Computed values

Q: What does r2SCAN give for Pd on Ge's site at the 90° Shockley partial in Ge [Fd-3m] (Burgers vector 1/6⟨112⟩, line along ⟨110⟩, glide plane (111), core structure: glide set, with the double-period reconstruction, one defect per 16.1 Å of line)?
A: The nearest-neighbor distance of Pd at the dislocation core, charge state -2 is 2.36 Å, the Löwdin charge on Pd at the dislocation core in charge state -2 is 0.39 e, the distance from the dislocation core center to the most stable site, q = -2 is 1.0 Å and the excess Voronoi volume of its most stable site in the clean dislocation core, for charge state -2 is 2.6 %.

Task: estimate the PBE0-D3(BJ) on r²SCAN+rVV10 geometries result for one H2 molecule in amorphous ZnSnO₃ network (remark: not checked against measurements; a learned potential made the glass; for the intact gas, which may also react with the glass; in some cells one of the path's saddles is unconfirmed, so the barrier may be too low, or a lower path may be missing, or the gas reacts beyond the saddle, or the energy may include a settling of the glass, or a lower site may be missing).
Answer: migration barrier from the lowest-energy site to the highest saddle point on the most favorable path through the glass, median across 3 simulation cells 1.45 eV

Q: What does DD-r²SCAN give for a hydrogen–indium defect pair (Hᵢ–In_Hf) in monoclinic HfO₂ [P2₁/c] (net spin 0 μB at charge 0 and 1 μB at charge -1) (remark: one charge is never the lowest (negative U); the host also self-traps holes; such values missed their lab check)?
A: The full width at half maximum of the emission band at 0 K for hole capture at charge -1 is 0.55 eV.

Q: What does r2SCAN give for hydrogen on the oxygen site (HO) in orthorhombic ordered Mg₀.₅Zn₀.₅O [Pmc2₁] (an ordered alloy, on the 2a site with 2 Mg + 2 Zn neighbours at a mean 1.98 Å)?
A: The QTAIM charge of the H atom with the defect in the +1 charge state is -0.65 e.

Q: What does a mean-field microkinetic model on r²SCAN+rVV10//rev-vdW-DF2 (worse than guessing on published processes) give for thermal atomic layer deposition of Ni₂Al₃ by sequential exposure of the Al-terminated Ni₂Al₃(10-11) surface to Ni(Me-amd)2 and Al(C₂H₅)₃ (doses: 10 Pa for 2 s then 100 Pa for 10 s, with 5 s purges, Me-amd: N,N'-dimethylacetamidinate) (remark: this model missed its lab check; growth from the precursor alone may be false; the precursor already loosens a ligand as it lands; the model has no sink for the precursor's carbon, so any that stays limits growth; saturation is unsure, as dense layers rebuild the surface; no growth of Ni2Al3, with solid AlN favoured; that may be false, as this functional puts deposition too far uphill; not yet steady)?
A: The net Al atom uptake per ALD cycle at 100 °C is 0.00 atoms/nm² and the net Ni atom uptake per ALD cycle at 100 °C is 0.00 atoms/nm².

Task: estimate the r²SCAN on r²SCAN+rVV10 geometries result for an O atom (in C6O5W; bonded to C, and to Al of the surface; O-C 1.28 Å, O-surface Al 1.90 Å) of reacted W(CO)6 (split into C6O5W (on Al and N) and O (on Al)) on clean AlN(10-10) (coverage 1.08 per nm²) (remark: other products may be lower).
Answer: initial-state Bader charge of O (no core hole) -1.35 e, atoms-in-molecules (AIM) charge on O with the core vacancy present and its charge counted -0.80 e and Bader electron gain ΔN of the adsorbate in response to core ionization (overestimates the transferred charge) 0.31

Task: estimate the r²SCAN+rVV10 result for the band of the Ru-O stretch of O bonded to C and three Ru (2 modes per cell) at the reacting site after the step MeOH → OMe* + H* (MeOH dissociates at a bond to H) on Ru(0001), with a quarter layer of O in hcp hollows (2×2) (1.0 nm² cell) (remark: such values missed their lab check in r2SCAN+rVV10; the product may have lower forms).
Answer: harmonic vibrational frequency of the band's lowest mode 332 1/cm and max. harmonic freq. in the band 341 1/cm

Q: What does rev-vdW-DF2 give for the reaction Rh(acac)(cod)* → Rh(CH3C(O)CHC(CH2)O)(cod)* + H* on Rh(111) precovered with 15.9 Zn per nm² (1.57 nm² cell, acac: acetylacetonate, cod: 1,5-cyclooctadiene)?
A: The breaking C-H bond distance at the TS is 2.01 Å, the rigid-slab imaginary frequency at the first-order saddle point, given as a positive number is 158 1/cm, the transition-state net Bader charge of the adsorbate is -0.80 e and the ZPE(TS) − ZPE(reactant state) is -0.21 eV.

Task: estimate the HSE06-D3(BJ)//r²SCAN+rVV10 result for the reaction Ga-O-H* + SiH(NMe2)3 → Ga-O-SiH(NMe2)2* + HNMe2 (next cycle's ligand exchange; following O-H* + GaMe3 → O-GaMe2* + CH4 and then O-GaMe2* + H2O → O-GaMe(OH)* + CH4 and then O-GaMe(OH)* + H2O → O-Ga(OH)2* + CH4; the grafted Ga is bonded to one O and one OH of the surface) on (101) surface of α-cristobalite SiO₂ with 4.9 Q³ silanols per nm² (1.63 nm² cell) (remark: not checked against measurements; includes a rearrangement after desorption; the by-product is still bonded; the starting surface has a lower form).
Answer: ΔE_des (gaseous product) -0.38 eV

Q: What does r²SCAN+rVV10 give for a surface O atom (bonded to Si, and to Zr of the adsorbate; accepting 2 H bonds from N; level with the adsorbate-free surface's top heavy atom) beside reacted Zr(NMe2)4 (turned into C8H25N4Zr (with H from the slab, on O)) on β-Si₃N₄(0001) (6.0 OH/nm², 6.0 NH/nm²) (coverage 0.67 per nm²) (remark: the surface is metastable, as it has a lower form; other products may be lower)?
A: The O-Si bond distance is 1.61 Å, the O–Zr bond length to the adsorbate is 2.16 Å and the d_min(H···A) for H-bonds accepted from N is 1.79 Å.

Task: estimate the PBE0-D3(BJ)//ωB97X-D3(BJ) result for the gas-phase dissociative ionization e⁻ + V(SiMe3)Cl3 → VCl3 + SiMe3⁺ + 2 e⁻ (remark: not checked against measurements).
Answer: thermodynamic energy threshold E_thr at 0 K 7.87 eV

Q: What does LAK on r²SCAN geometries give for an O atom (bonded to 2 In and 1 Zn at 2.01 to 2.10 Å) in a-InZnO (In:Zn = 2:1) (defect-free, quenched sample 4) (remark: such values missed their lab check; a learned potential made the glass)?
A: The ¹⁷O C_Q is 4.73 MHz.

Q: What does optB88-vdW//rev-vdW-DF2 give for the reaction SiH3Cl* → SiH3* + Cl* on Si-terminated MnP-type RhSi(011) (axes b < a < c) precovered with 8.8 Cl per nm² (1.58 nm² cell) (remark: the same calculation in rev-vdW-DF2 missed its lab check on clean surfaces' barriers)?
A: The barrier height from the adsorbed reactant to the transition state is 1.61 eV, the activation energy of the reverse reaction from the separately adsorbed products is 1.65 eV and the ETS − E(gas-phase reactant) is 1.24 eV.

Q: What does r²SCAN+rVV10//rev-vdW-DF2 give for the reaction Al(Cp)* → Al* + (Cp)* on Al/Ru-terminated RuAl(110) (remark: the same calculation in rev-vdW-DF2 missed its lab check; the slab's lower magnetic state isn't used)?
A: The ETS − E(gas-phase reactant) is -3.01 eV.

Task: estimate the r²SCAN+rVV10 result for a gain peak (mostly the umbrella of CH3 bonded to Si; the lower in wavenumber of 2 such) in the infrared difference spectrum (after less before, reacting groups only, field normal to the surface, 20 cm-1 line width) of the step SiMe3(NMe2) → SiMe3* + NMe2* on bare InP(110) (1.5 nm² cell) (remark: the product may have lower forms).
Answer: harmonic wavenumber 1233 1/cm

Q: What does ωB97M-V//ωB97X-D3(BJ) give for the gas-phase dissociative electron attachment e⁻ + Pt(OH)(hfac) → Pt(hfac)⁻ + OH (hfac: hexafluoroacetylacetonato) (remark: not checked against measurements; a ground state's spin is unsure)?
A: The thermodynamic energy threshold E_thr at 0 K is 1.44 eV.

Q: What does r2SCAN give for interstitial Rh in amorphous Zr₂Al₂O₇ (charge 0, mean over cells) (remark: a learned potential made the glass)?
A: The Q_Bader(Rh) at the saddle point of the migration path is 0.14 e, the M_tot at the migration TS is 1 Bohr magnetons, the first-neighbor distance of Rh at the saddle point for migration is 2.05 Å and the transition-state strain energy of the glass matrix for migration is 1.08 eV.

Q: What does r²SCAN-D4//ωB97X-D3(BJ) give for gas-phase ligand exchange between SnCl₂ and GeH₄ to form SnHCl and GeH₃Cl (remark: not checked against measurements; the saddle lies below the separated products)?
A: The enthalpy barrier at 298 K with respect to the free reactants on the singlet potential energy surface is 84.5 kJ mol⁻¹.

Q: What does binary-encounter-Bethe (BEB) theory on G0W0 levels//ωB97X-D3(BJ) give for gaseous MnCl (name: manganese monochloride) (remark: not checked against measurements)?
A: The total cross section for ionization by electron impact at 70 eV is 7.56 Å², the total cross section for ionization by electron impact at 100 eV is 7.29 Å², the total cross section for ionization by electron impact at 200 eV is 5.86 Å², the total cross section for ionization by electron impact at 500 eV is 3.56 Å² and the total cross section for ionization by electron impact at 1000 eV is 2.20 Å².

Q: What does ωB97M-V//ωB97X-D3(BJ) give for the gas-phase oxidative-addition pathway from IrH(PF₃)₃ + H₂O to IrH₂(OH)(PF₃)₃ (remark: this method missed its lab check on transition metals' reaction enthalpies)?
A: The ΔH_rxn at 298 K is -22.9 kJ mol⁻¹, the ΔG_rxn (100 °C, 1 bar) is 37.6 kJ mol⁻¹, the ΔG_rxn (200 °C, 1 bar) is 54.0 kJ mol⁻¹, the ΔG_rxn (300 °C, 1 bar) is 70.2 kJ mol⁻¹ and the ΔG_rxn (400 °C, 1 bar) is 86.3 kJ mol⁻¹.

Q: What does r²SCAN+rVV10 give for the reaction Si-H* + Ni(acac)2 → Si-Ni(acac)* + Hacac (ligand exchange on a hydrogen-ended surface) on Si(100)-2×1 with both atoms of every dimer capped by a single H (1.18 nm² cell) (remark: not checked against measurements)?
A: The adsorption energy of the reactant before it reacts (negative values mean binding) is -0.67 eV, the net reaction energy including product desorption, from separated reactants to separated products is 0.75 eV, the E_rxn with the gaseous product still adsorbed, relative to the separated reactants is 0.00 eV and the energy required to desorb the gaseous product is 0.74 eV.

Task: estimate the r2SCAN result for an additional B atom in a-TiSi (mean over cells, at the most stable site) (remark: a learned potential made the glass).
Answer: boron–host closest-approach distance 2.06 Å and B coordination number 8.3

Q: What does rev-vdW-DF2//r²SCAN+rVV10 give for SiHCl₃ on hydroxylated wurtzite ZnO(0001) (5.6 bridging OH/nm²) (coverage 0.92 per nm², intact) (remark: not checked against measurements; the slab has an unscreened polarization field; at best metastable, as a reacted form is lower in r2SCAN+rVV10; a bond of the surface opens)?
A: The ΔE_ads (negative means binding) is -1.52 eV.

Q: What does LAK on r²SCAN geometries give for a Zn atom (bonded to 5 O; 3.87 Å from the defect) at an O vacancy (charge 0; the missing O was bonded to 4 Zn; nearest metals Zn at 1.6 Å, Zn at 1.7 Å, Zn at 1.8 Å, Zn at 2.0 Å and Zn at 3.4 Å) in a-InZnO (In:Zn = 1:5) (remark: such values missed their lab check; a learned potential made the glass)?
A: The ⁶⁷Zn C_Q is 12.0 MHz.

Task: estimate the r²SCAN on HSE06 geometries result for In on Sn's site next to Sb on Sn's site in rutile SnO2 [P42/mnm] (charge +1, spin 1/2, about Cs symmetry, nucleus: Sn with 6 O at 2.04 to 2.12 Å, 4.88 Å from the atom with the most spin, mean of 2 alike).
Answer: integrated spin magnetization in the atom's Voronoi volume 0.000 electrons

Task: estimate the rev-vdW-DF2 result for SiCl₄(ads) → SiCl₃(ads) + Cl(ads) on iPr-dad-precovered (0.6 nm⁻²) Co/Si-terminated CoSi(100) (1.56 nm² cell, iPr-dad: 1,4-diisopropyl-1,4-diazabutadiene) (remark: this method missed its lab check on clean surfaces' barriers; DFT didn't follow the whole path).
Answer: barrier height from the adsorbed reactant to the transition state 0.27 eV

Task: estimate the HSE06 result for In on La's site in hexagonal La2O3 [P-3m1] (remark: a charge may not be stable; the carriers may be the host's own; a further charge may be stable).
Answer: most positive thermodynamically stable charge state 2 e

Task: estimate the r²SCAN+rVV10//rev-vdW-DF2 result for the reaction HiPr-amd* → iPr-amd* + H* on Al/Cu-terminated θ-CuAl2(101) (HiPr-amd: N,N'-diisopropylacetamidine, iPr-amd: N,N'-diisopropylacetamidinate) (remark: not checked against measurements).
Answer: ΔE of reaction with adsorbates at infinite separation -0.42 eV

Task: estimate the optB86b-vdW result for monolayer H-MoTe2 on a polar monolayer of α-In2Se3-type Ga2Te3 (2×2 on √3×√3 cells, rotated by 30°, the polar layer strained to fit, the polar layer's dipole away from H-MoTe2, which lies on its sixfold side) (remark: not checked against measurements; rough, as the gap is nearly or fully closed).
Answer: electrostatic potential step ΔV (upper minus lower vacuum) -0.609 V

Task: estimate the r²SCAN on PBEsol geometries result for niobium atoms randomly occupying molybdenum lattice sites in cubic Mo [Im-3m] (6.0 per 100 lattice sites).
Answer: DOS at EF 0.48 states/(eV atom)

Q: What does HSE06 on r²SCAN geometries give for an O atom (bonded to 2 In and 1 Ga; to 1 In and 1 Ga without the defect; 3.54 Å from the defect) at an O vacancy holding two H (charge 0; as two H on metals; the missing O was bonded to 1 In and 2 Ga; nearest metals Ga at 2.0 Å, Ga at 2.2 Å, In at 2.7 Å, In at 3.4 Å and In at 3.6 Å) in a-In–Ga–Zn–O with cation ratio In:Ga:Zn = 3:1:1 (remark: such values missed their lab check; a learned potential made the glass)?
A: The ¹⁷O C_Q is 5.94 MHz.

Task: estimate the HSE06 result for an O vacancy near the interface of SiO₂ on relaxed Si₀.₇₅Ge₀.₂₅(001) (0.0 Å into the amorphous SiO2 from interface 1, at a site bonded to 2 Si) (remark: one site in one model).
Answer: net spin moment, q = 0 0.00 Bohr magnetons and smallest Si-Si interatomic distance across the vacant site (charge state 0) 2.42 Å